Calculated properties

| Compound | Space group | Case | Theory | Remark | Result | measured |
|---|---|---|---|---|---|---|
| Ge5HfN8 | I-4 | Al substituting for Ge (Al_{Ge}) (site 2 of 2), 1 in 10 | PBEsol | - | substitution energy -1.38 eV | - |
| Al3InSb2As2 | Cmm2 | - | revPBE | doubtful: it includes the strain energy of another functional's geometry | ΔE_mix vs. P-43m Al3InSb4 and P-43m Al3InAs4 30.54 meV per atom | - |
| TiO2 | Pnma | (010) face, 7.5 Å film | HSE03 | - | calculated Eg (direct) 4.481 eV | bulk TiO2 (anatase, I41/amd): smallest direct gap 3.5 eV |
| Al2NP | P3m1 | under +1% of biaxial strain in the (0001) plane (on the ordered crystal's own axes) | PBEsol | - | a-axis lattice constant 3.490 Å; lattice constant c 5.741 Å | - |